Compound & System & Theory & Result \\
\hline
first transition state in the aqueous oxidation of the Si-P bond of Si(OH)3-PH2 (a cluster model of phosphorus-doped silicon) by HO2⁻ & 3 further explicit waters, etchant at 1 mol/L, multistep oxidation; at this point: Si-O forms & B3LYP-D4/C-PCM & d(Si–P) for the bond to the leaving group 2.266 Å; magnitude of the imaginary frequency ν‡ 125 cm^-1; length of the partially formed Si-O bond 2.302 Å; bond angle between the attacking and departing groups 78 degrees \\
the third transition state in the aqueous cleavage of the Si-P bond of Si(OH)3-PH2 (a cluster model of phosphorus-doped silicon) by HF2⁻ & 3 further explicit waters, etchant at 1 mol/L, associative path; at this point: H transfer & B3LYP-D4/C-PCM & d(Si–P) for the bond to the leaving group 3.925 Å; magnitude of the imaginary frequency ν‡ 1121 cm^-1 \\